When the reaction Si-H + HBr → Si-Br + H2 of one molecule with one Si-H bond in amorphous silicon nitride with 20 at.% incorporated H (SiN:H, simulated as Si44N62H26) (at one 1.47 Å Si–H bond selected for a low transition-state energy, attacked Si coordinated by 1 H and 3 N, leaving H by 1 Si) is calculated with r²SCAN+rVV10 (remark: this method missed its lab check on reaction energies; the glass is a bond-switching model; the molecule splits at another bond first), the reaction energy (relative to the gas-phase molecule and pristine glass, by-product in the gas phase, negative if exothermic) is -0.01 eV.

When gaseous NiCpF (name: (cyclopentadienyl)fluoronickel) is calculated with ωB97M-V//ωB97X-D3(BJ) (remark: not checked against measurements), the vertical EA is 0.98 eV and the vertical photodetachment energy of the anion is 1.86 eV.

We ran GGA-PBEsol on a supported Mn_2 cluster on a graphene sheet (without surface reaction) (remark: the same calculation in r2SCAN+rVV10 missed its lab check) and found that its energy of the heaped or upright form less the flat-lying form is -0.70 eV.

We ran transition-state theory on r²SCAN+rVV10 on one N2 molecule in Al2O3 (amorphous) (closest guest–host pair N···Al at 1.89 Å, in one cell's bottleneck centred 1.65 Å from the nearest atom of the glass without the guest) (remark: not checked against measurements; a learned potential made the glass; bonds of the glass change; for the intact gas, which may also react with the glass; the gas only turns or shifts at the saddle; the gas is partly an ion, which semilocal DFT favours; a lower path may be missing; uncertain by an order of magnitude or more; a real film may be far more permeable) and found that its log₁₀ gas permeability in mol·m/(m²·s·Pa), that cell, dilute limit, 25 °C is -108.9, its log₁₀ gas permeability in mol·m/(m²·s·Pa), that cell, dilute limit, 200 °C is -74.6 and its log₁₀ gas permeability in mol·m/(m²·s·Pa), that cell, dilute limit, 400 °C is -57.2.

When the point defect Ir_i in wurtzite GaN in P6_3mc (spin magnetic moments of 1 and 0 μB in charge states 0 and -1, respectively) is calculated with HISS (remark: such barriers missed their lab check, and real ones can be far lower), the classical electron-capture energy barrier from the crossing of the configuration-coordinate curves, initial charge 0 is 0.03 eV, the Eb (Marcus), electron capture, q = 0 is 0.04 eV and the hole capture barrier from Marcus theory (initial charge state -1) is 2.29 eV.

When a rutile TiO2 supercell (8 formula units) containing 2 oxygen vacancies and 4 Al substituting for Ti (minimum-energy configuration among those examined, no residual stress, sp. gr. P1, rutile parent-cell axes (a ≤ b)) is calculated with DFT-LDA (remark: the same calculation in PBEsol on the r2SCAN+rVV10 structure missed its lab check; the rutile cell is probably only metastable), the ion-clamped dielectric constant in the a direction is 4.76, the ε∞ (E ∥ b) is 4.76 and the clamped-ion dielectric constant in the c direction is 5.17.

We ran r2SCAN meta-GGA on the •Ga≡As3 defect near the HfO2/GaAs(110) interface (0.9 Å below interface 1 on the GaAs side, top HfO2/GaAs(110) interface) (remark: one site in one model; the same calculation in HSE06 failed its lab check on Si and SiC) and found that its Et − Ev (+1/0), GaAs is 0.72 eV and its Et − Ev (0/-1), GaAs is 0.84 eV.

When the reaction H2O* + Cl* → HCl* + OH* on Ru/Si-terminated CsCl-type RuSi(110) is calculated with harmonic transition-state theory on r²SCAN+rVV10//rev-vdW-DF2 (remark: the same calculation in rev-vdW-DF2 missed its lab check on barriers), the base-10 logarithm of the per-site forward rate constant in s⁻¹ at 200 °C and unit coverages is 6.8, the base-10 logarithm of the per-site forward rate constant in s⁻¹ at 300 °C and unit coverages is 7.9, the base-10 logarithm of the per-site forward rate constant in s⁻¹ at 400 °C and unit coverages is 8.7 and the log10 of the reverse reaction rate per site in s⁻¹ at unit coverages and 300 °C is 12.5.

We ran LDA on r²SCAN+rVV10 geometries on a slab model of the tetragonal HfO2 (001) surface (P42/nmc, free-standing, 6 cation layers) (indexing cell 3.6 Å × 3.6 Å × 5.2 Å, NH3 uptake of 1 per 25 Å² per side) (remark: not checked against measurements; the film left that phase as it relaxed, and what it became depends on the search) and found that its surface excess energy per unit area relative to the parent crystal and gaseous NH3 at 0 K, averaged over both sides is 0.344 J m-2, its relative energy ΔE taking the bulk m-phase (P21/c) and isolated NH3 at 0 K as zero is 205.5 meV per cation and its total-energy change on adsorption per NH3 added to the pristine slab (negative if stabilizing) is -2.229 eV.

We ran ωB97X-D3(BJ) on the reactant complex of the gas-phase reaction Al(CH3CH(CH3)O)(CH3)2 + Si(OH)(OSiH3)3 → Al(OSi(OSiH3)3)(CH3CH(CH3)O)(CH3) + CH4 (singlet; second reactant: a molecular model of a lone silanol; surface modeled: silica) and found that its Al-C internuclear distance for the bond broken in going from reactants to products is 1.96 angstrom, its Al-C Mayer bond order (bond broken by the reaction) is 1.14, its H-O internuclear distance for the bond broken in going from reactants to products is 0.96 angstrom, its H-O Mayer bond order (bond broken by the reaction) is 0.90, its Al–O separation for the bond created by the reaction is 1.96 angstrom and its MBO(Al–O) for the bond formed during the reaction is 0.48.

We ran r²SCAN-D4//ωB97X-D3(BJ) on the gas-phase ion-pair formation e⁻ + MoCl(NCMe) → MoCl⁻ + MeCN⁺ + e⁻ (NCMe: acetonitrile) (remark: not checked against measurements; a ground state's spin is unsure) and found that its thermodynamic threshold energy at 0 K is 12.03 eV.

When the point defect Ga_Zr in baddeleyite (ZrO2) is calculated with r2SCAN meta-GGA, the distance between Ga and its nearest neighbor O in the +1 charge state is 1.89 angstrom and the off-center distance of the Ga dopant, charge state +1 is 0.44 angstrom.

When a free-standing 1.12 nm thick (112) film of TaAs in I4_1md (asymmetric slab of 10 atomic layers, Ta-terminated top surface) is calculated with r2SCAN meta-GGA (remark: magnetic here, unlike the bulk, perhaps spuriously; functionals differ widely on its moments), the maximum atomic magnetic moment is 0.59 μ_B, the min. on-site moment μ_min (negative if antiparallel to μ_max) is -0.02 μ_B and the sum of local magnetic moments per 20-atom cell is 2.34 μ_B.

When an O vacancy with added N near the interface of amorphous SiO2 on amorphous InGaZnO4 (0.7 Å into the amorphous InGaZnO4 from interface 2) is calculated with TASK (remark: one site in one model; a metastable level in HSE06; the glass itself may hold the carrier; the same calculation in HSE06 missed its lab check), the (+1/0) charge transition level above the VBM of amorphous InGaZnO4 is 0.57 eV and the (0/-1) charge transition level above the VBM of amorphous InGaZnO4 is 0.98 eV.

When a surface Ru atom (bonded to 6 Al and 4 Ru, and to C and O of the adsorbate; 0.1 Å above the adsorbate-free surface's top heavy atom) beside intact adsorbed CF3COOH on bare RuAl(110) (coverage 1.00 per nm²) is calculated with r²SCAN+rVV10, the shortest Ru–Al bond length is 2.54 angstrom, the max. Ru-Al bond distance is 2.72 angstrom, the minimum Ru–Ru bond length is 2.90 angstrom, the longest Ru-Ru bond distance is 3.04 angstrom, the interatomic distance of the Ru-C bond (substrate to adsorbate) is 2.05 angstrom and the interatomic distance of the Ru-O bond (substrate to adsorbate) is 2.23 angstrom.

When As_Si–F_C in 4H-SiC (lowest formation energy configuration for each q) is calculated with HSE06 hybrid DFT (remark: it may have changed its form; not checked against measurements), the strain-induced shift in formation energy under -2% in-plane biaxial strain on (001), q = +2, EF = E_VBM is 524 meV.

When Na migration by the vacancy mechanism in Ru in P63/mmc (on Ru's site, paired with a vacancy of Ru) is calculated with RPBE on r²SCAN geometries (remark: the same calculation in r2SCAN missed its lab check on differences between solutes), the Q with thermal equilibrium vacancies is 4.19 eV and the activation energy of diffusion at a fixed vacancy concentration is 1.54 eV.

We ran LAK on r²SCAN geometries on an In atom (neighbours O at 2.02, 2.06, 2.09 and 2.10 Å; nearest metal In at 3.08 Å; 2.66 Å from the defect) at an O vacancy (charge +1; the missing O was bonded to 1 In and 2 Zn; nearest metals Zn at 1.9 Å, Zn at 2.0 Å, In at 2.7 Å, Ga at 3.6 Å and Zn at 3.6 Å) in amorphous InGaZnO4 quenched at 270 K/ps (remark: a learned potential made the glass; this form is never the stable one in HSE06) and found that its site-projected s spin magnetisation (PAW sphere) is 0.001 electrons, its α minus β p-electron population in the atom's PAW sphere is 0.000 electrons and its l = 2 spin population in the atom's PAW augmentation sphere is 0.001 electrons.

We ran LDA on r²SCAN geometries on the I2 stacking fault on (0001) in InN in P6_3mc (free-electron density of 10×10²⁰ /cm³) (remark: not checked against measurements) and found that its fault energy per unit area is 57.3 mJ/m².

When CO adsorbate on F-modified α-cristobalite SiO2(101) (F: 4.9 nm⁻²) (coverage 0.61 × 10¹⁴ cm⁻², molecular state) is calculated with rev-vdW-DF2//r²SCAN+rVV10 (remark: not checked against measurements), the energy of adsorption, negative when adsorption is favorable is -0.14 eV.

We ran r²SCAN-D4/SMD//B3LYP-D4 on aqueous Si–O scission in a Si(OSiH3)2(OH)-OSiH3 cluster used to model SiO2 (H2O as the attacking species, ethylenediamine as the promoter) (3 added explicit waters, c(etchant) = 1 mol/L, along the associative path) (remark: this method missed its lab check) and found that its Gibbs free energy barrier at 25 °C (largest rise from the reactants or any preceding minimum) is 42.7 kJ/mol and its base-10 logarithm of the per-bond Eyring rate in s⁻¹ at 25 °C and an etchant concentration of 1 mol L⁻¹ is 5.3.

When interstitial B at the (101) twin boundary in MnP-type NiSi (0.99 solute atoms per nm²) is calculated with LAK + Landauer transport (remark: the same calculation in r2SCAN missed its lab check on pure metals' clean boundaries; a lower structure may exist; may not be converged), the change in specific resistance relative to the clean grain boundary is -0.22 fΩ m², the area-specific resistance is 1.53 fΩ m², the ⟨R⟩, average electron reflection probability is 48.6 % and the Landauer conductance per unit cross-sectional area is 0.3176 ×10¹⁵ S/m².

When the gas-phase dissociation AlMe2Et⁻ → AlMeEt + CH3⁻ is calculated with ωB97M-V//ωB97X-D3(BJ) (remark: not checked against measurements; the ion is at best metastable), the dissociation energy (T = 0 K) is 3.40 eV.

We ran DFT-LDA on wurtzite AlN ((0001) film at +3% biaxial strain) (remark: not checked against measurements) and found that its longitudinal wave velocity along the c axis at constant electric displacement is 10.21 km s⁻¹.

We ran RPBE//rev-vdW-DF2 on the loss of one I atom from adsorbed MoO2I2 to the Mo(110) surface, leaving MoO2I* and I*, at a carbon precoverage of 8.9 atoms per nm² (A = 1.12 nm²) (remark: the surface itself rearranges; the layer rearranges into a higher form than its reference, and a lower one may exist; the layer has a lower arrangement that the search missed; may include a further rebuilding of the surface; the products may have a lower form, or attract) and found that its activation barrier for the back reaction starting from separately adsorbed products is 0.02 eV.

When Sn on Zn's site in wurtzite ZnO in P63mc (charge +2, no free-carrier scattering, 1e20 defects/cm³, 300 K, relaxation-time approximation) is calculated with r²SCAN + T-matrix and Boltzmann transport (remark: this method missed its lab check on dopants that give free carriers; the defect's scattering is probably a little low; the change in the bonds probably reaches beyond the atoms calculated), the cut-off frequency below which phonon modes account for 50% of the lattice heat conduction is 1.9 THz and the phonon mean free path ℓ at which the normalised accumulated κ is 50% is 92 nm.

We ran r²SCAN+rVV10 on the reaction B-N + H2 → B-H + H-N of one molecule with one B-N bond in amorphous SiBCN containing 8 atomic percent hydrogen (modeled as Si28B24N54C8H10) (lowest of all such bonds tested) (remark: this method missed its lab check on reaction energies; the glass is a bond-switching model; this glass's gap and easiest reactions may be those of defects) and found that its overall reaction energy from the free gas molecule and guest-free glass to the product (negative if downhill) is -1.55 eV.

When C on B's site next to interstitial H in BN in F-43m (charge +1, C3v symmetry, atom: the defect's C, with 1 H and 3 N as neighbours) is calculated with r2SCAN meta-GGA, the single-atom spring constant k_max along the stiffest direction with all other atoms clamped is 44.0 eV/Å², the on-site IFC (intermediate axis, other atoms fixed) is 43.9 eV/Å² and the on-site force constant along the softest direction (all other atoms fixed) is 26.3 eV/Å².

When polar orthorhombic (Pca21) ZrO2 with In on 3.12% of the cation sites and Ta on 3.12% of the cation sites (stress-free, one quasi-random Zr30InTaO64 cell, uniform polarization reversal with the polar and spacer layers swapping roles) is calculated with HSE06 on r²SCAN+rVV10 geometries (remark: the band's highest image may be no saddle; another path to the same state is lower), the computed band gap (at the transition state) is 5.9 eV.

When the reaction of [Pt(OH)4(H2O)2] with H⁺ and Cl⁻ in water to give [PtCl(OH)3(H2O)2] and H2O is calculated with DLPNO-CCSD(T)/CBS//B3LYP-D4 plus ωB97M-V/SMD solvation with no outer waters and a literature proton hydration energy (remark: not checked against measurements, and ωB97M-V/SMD's mean absolute error on binding constants is 8.1 log units), the log10 equilibrium constant (25 °C) is 16.2.

We ran r2SCAN meta-GGA on the hcp Ru(0001) / Pnma Ru2Si(010) junction (listed from the bottom up, matched at 12:2 surface cells, strained by up to 2.6%, each crystal's close-packed rows turned from the last one's by 5°) (remark: an idealized interface) and found that its Ru–Ru2Si interlayer spacing (Ru bottom, Ru2Si top) is 2.15 angstrom, its minimum Ru-Si interatomic distance, lower Ru to upper Ru2Si is 2.42 angstrom and its shortest Ru-Ru distance (between the lower Ru and the upper Ru2Si) is 2.50 Å.

When the reaction AlH2(Cp)* → AlH(Cp)* + H* on Al/Ir-terminated IrAl(110) is calculated with harmonic transition-state theory on RPBE//rev-vdW-DF2 (remark: a bond is so stretched that an adsorbate may be little more than its pieces; the saddle has no imaginary mode on a rigid slab), the decadic logarithm of the forward rate coefficient in s⁻¹ at 200 °C is 11.0, the decadic logarithm of the forward rate coefficient in s⁻¹ at 300 °C is 11.4 and the decadic logarithm of the forward rate coefficient in s⁻¹ at 400 °C is 11.6.